## gaseous S2F10, name: disulfur decafluoride
G0W0@ωB97X-D3(BJ)//ωB97X-D3(BJ) results
remark: not checked against measurements
E$_{B}$ of occupied level 14 (numbered from the HOMO, degenerate levels grouped): 39.5 eV

## cubic indium arsenide InAs (space group F$\bar{4}$3m), under [221] uniaxial tensile stress
r2SCAN results
smallest Christoffel matrix eigenvalue ρv² over all directions at 17.5% tensile strain: 4.2 GPa